DFT results

Calculations on Cu vacancy in Cu3Al (space group Pmmn) (site of multiplicity 2 and symmetry mm2, with the a axis shorter than b) with r2SCAN + dilute-defect thermodynamics (remark: this method missed its lab check on diffusion in compounds) yield an effective (Arrhenius) formation energy at 300 °C (stoichiometric crystal) of 0.99 eV, an effective (Arrhenius) formation energy at 300 °C (0.2 at.% excess Al) of 0.91 eV and an effective (Arrhenius) formation energy at 300 °C (0.2 at.% excess Cu) of 1.08 eV.
Calculations on a Si DB (back bonds: 2 Ge, 1 Si) near the HfO2/SiO2/Si0.75Ge0.25(001) interface (Si0.75Ge0.25 pseudomorphic to Si) (0.6 Å into the Si0.75Ge0.25 from interface 4, the lower (001) face of Si0.75Ge0.25 against SiO2, total charge 0, reaction: Si-H + NH3 → Si-NH2 + H2) with RPBE (remark: one path at one site in one model; the bonds that change differ from those named; an end point may not be fully relaxed; more than one step, with one saddle converged; not checked against measurements) yield a forward barrier of 0.85 eV.